DFT results

According to r2SCAN, wurtzite-structure GaN containing 16.7 at.% beryllium and 16.7 at.% silicon relative to total cations (no applied stress, one SQS realization with cell contents Ga32Be8Si8N48, uniformly poled (one domain)) (remark: not checked against measurements) has an elastic stiffness coefficient c11 (Voigt notation) of 366 GPa, an elastic stiffness coefficient c12 (Voigt notation) of 119 GPa, an elastic stiffness coefficient c13 (Voigt notation) of 93 GPa, an elastic stiffness coefficient c33 (Voigt notation) of 408 GPa and an elastic stiffness coefficient c44 (Voigt notation) of 108 GPa.
According to harmonic transition-state theory on RPBE//rev-vdW-DF2, the reaction Al(CH3CH(CH2)CH3)3Cl* → Al(CH3CH(CH2)CH3)2Cl* + CH3CH(CH2)CH3* on Al-terminated γ-TiAl(110) (remark: only an estimate, as no saddle converged) has a log10 k_fwd (s⁻¹) at 200 °C of 8.9, a log10 k_fwd (s⁻¹) at 300 °C of 9.7, a log10 k_fwd (s⁻¹) at 400 °C of 10.2 and a log10 of the reverse rate coefficient in s⁻¹ per surface site at 300 °C, for unit coverages of the reacting species of 6.7.
According to ωB97X-D3(BJ), the gas-phase silylation Pt(MeCp)(CH3)3 + Si2H6 → Pt(MeCp)(SiH3)(CH3)2 + SiH3CH3 has a 298 K reaction entropy at 1 bar of -12.6 J/(mol K) and a ΣZPE(products) − ΣZPE(reactants) of 2.8 kJ/mol.
According to RPBE//rev-vdW-DF2, the surface reaction CH3N(CH)CHCN(CH2)CH3(ads) + O(ads) → CH3N(C)CHCN(CH2)CH3(ads) + OH(ads) on Co(0001) (remark: not checked against measurements) has an energy change of the surface reaction, each species adsorbed on its own of -0.33 eV.
According to rev-vdW-DF2//r2SCAN+rVV10, the reaction C6H13S* + H* → HexSH at a full inhibitor layer of hexanethiol (bound by HexSH + OH* → C6H13S* + H2O; 4.2 per nm²) on amorphous HfO2 with 6.7×10¹⁴ OH/cm² (supercell area of 1.19 nm²) (remark: r2SCAN+rVV10 missed its lab check on layers' densities and losses; one patch of a glass that a learned potential made) has an activation energy of 0.36 eV, a reaction energy to the adsorbed products of 0.14 eV, a reaction energy with products at infinite separation of 1.17 eV and a by-product desorption energy of 1.03 eV.
At the r2SCAN on r2SCAN+rVV10 geometries level, an O atom (bonded to C; O-C 1.17 Å; one of 2 alike) of intact adsorbed tricarbonyl(1,3-cyclohexadiene)ruthenium on clean Cu(111) surface (surface coverage 1.14 nm⁻²) (remark: at best metastable, as a reacted form is lower) shows a ground-state QTAIM charge of O of -1.17 e, a final-state Bader charge of O, including the core-hole charge of -0.77 e, a screening electrons gained by the adsorbate with the core hole (Bader count, which overstates charge transfer) of 0.94 and a range of initial-state O 1s core-level shifts among like atoms (max − min) of 0.06 eV.
At the RPBE-D3//r2SCAN+rVV10 level, N2O adsorbed on Si(100)-(2×1), with one F on each dimer atom (coverage 0.85 per nm², reacted: split into N2 (unbound) and O (on Si), 1 N-O bond opened) (remark: not checked against measurements; other products may be lower) shows an adsorption energy with surface reaction, referenced to the gas-phase molecule (exothermic negative) of -4.66 eV.
According to ωB97M-V//ωB97X-D3(BJ), the gas-phase dissociative electron attachment e⁻ + AlMe2(Me-amd) → AlMe(Me-amd) + CH3⁻ (Me-amd: N,N'-dimethylacetamidinato) (remark: not checked against measurements) has a thermochemical threshold at 0 K of 3.73 eV.
According to r2SCAN, C on the Si sublattice at the (131) twin in C54 TiSi2 (1.37 solute atoms per square nanometre, a-axis shortest, c-axis longest) has a nearest-neighbor C-Si distance (shortest) of 1.80 angstrom, a nearest-neighbor C-Ti distance (shortest) of 2.17 angstrom, a q_Bader(C solute) of -2.53 e and a normal expansion relative to the clean grain boundary of 0.02 angstrom.
According to r2SCAN+rVV10, Ti_Zn substitutional defect at the 180° DW on (21-30) in wz-ZnO (stepped IDB* (a kink each 2½ cells), propagating through movement of those kinks, net defect charge +2, one defect in each 89 Å² of wall) (remark: not checked against measurements) has a domain-wall motion barrier without the defect, for the same wall area of 0.491 eV.
At the r2SCAN+rVV10 level, the reaction MoO2Cl2 → MoO2Cl* + Cl* on hydroxylated monoclinic ZrO2(-111), with 4.5 bridging OH per nm² (1.33 nm² cell) (remark: not checked against measurements; other bonds change too) shows a reaction energy before product desorption, relative to the separated reactants of -2.53 eV.
According to PBEsol on r2SCAN geometries, slip by 1/6[11-2] on the (111) plane in cadmium telluride (F-43m) (glide set, 2% biaxial tensile strain in the slip plane) (remark: not checked against measurements) has an unstable stacking fault energy γ_usf with relaxation only normal to the slip plane of 499 mJ/m² and a generalized stacking fault energy (GSFE) at the end of the slip path, relaxed only normal to the fault plane of 15.5 mJ/m².